Relaxed structures from a DFT study of the gas-phase protolysis Al(CH3)2Cl + HBr → Al(CH3)2Br + HCl

They can include metastable forms and fragments. Learned potentials proposed many of the starting structures.

The products' complex (1 Al, 1 Br, 2 C, 1 Cl and 7 H atoms, singlet), relaxed in ωB97X-D3(BJ):
12
pbc="F F F"
Al 0.142 -0.355 0.038
C -1.532 -0.509 -0.932
H -2.316 -0.989 -0.323
H -1.909 0.474 -1.261
H -1.4 -1.127 -1.837
C 1.636 0.796 -0.42
H 1.3 1.796 -0.744
H 2.218 0.363 -1.252
H 2.329 0.926 0.427
Cl -0.736 0.938 2.154
Br 0.668 -2.167 1.379
H -0.402 -0.148 2.77
